Calculated properties

When CpH adsorbed on bare Mo(110) (coverage 0.89 per nm², intact) is calculated with r2SCAN+rVV10, the shortest bond from adsorbate C to surface Mo is 2.24 Å, the largest change in C-C bond length on adsorption is 0.116 Å and the largest change in C-H bond length on adsorption is 0.026 Å.